Simulation summary

We ran PBEsol on PbZrO2Se in P4/mmm, no. 123 (external pressure of 12 GPa) and found that its volume strain εV is -8.889 %.